Computed values

r2SCAN meta-GGA run on Ba₂HgB₂O₆ [C2/m], (111) face finished: VBM depth below vacuum = 5.26 eV
r2SCAN meta-GGA run on Ca₃GeN₃ [R-3], (3-2-12) face finished: VBM depth below vacuum = 2.93 eV
r2SCAN meta-GGA run on LuRb₃Ge₂O₇ [P6₃/mmc], (0001) face finished: VBM depth below vacuum = 4.41 eV
r2SCAN meta-GGA run on YSb₂O₄Cl [P42₁2], (001) face finished: VBM depth below vacuum = 6.46 eV
r2SCAN meta-GGA run on MgMo2N2S2 [P-3m1], (0001) surface finished: VBM depth below vacuum = 4.91 eV
r2SCAN meta-GGA run on CdMg₂O₃ [P-3m1], (10-12) face finished: VBM depth below vacuum = 5.26 eV
r2SCAN meta-GGA run on tin tungstate (SnWO₄) [P2₁3], (201) face finished: VBM depth below vacuum = 6.59 eV
r2SCAN meta-GGA run on Ga₆O₃N₄ [Imm2], (010) face finished: VBM depth below vacuum = 7.20 eV
r2SCAN+rVV10 run on ScCsP₂Se₆ [P312], (0001) face finished: VBM depth below vacuum = 3.88 eV
r2SCAN+rVV10 run on silicon diselenide (SiSe₂) [I-42d], (110) face finished: VBM depth below vacuum = 6.44 eV
r2SCAN+rVV10 run on CuTeSeI [P2₁/c], (001) face finished: VBM depth below vacuum = 5.47 eV
r2SCAN+rVV10 run on wurtzite CdSe [P63mc], (10-10) surface finished: VBM depth below vacuum = 5.97 eV; vs measured: CdSe (P63mc): ionisation energy 6.65 eV
r2SCAN+rVV10 run on Cs2MgGeTe4 [I-42m], (110) surface finished: VBM depth below vacuum = 3.24 eV
r2SCAN meta-GGA run on Ba₃BO₄F [I4/mcm], (112) face finished: VBM depth below vacuum = 4.33 eV
r2SCAN+rVV10 run on Cs4HgCdSn2 [P42/m], (001) surface finished: VBM depth below vacuum = 1.68 eV
r2SCAN meta-GGA run on ZnRaCl₂F₂ [Cmc2₁], (010) face finished: VBM depth below vacuum = 7.43 eV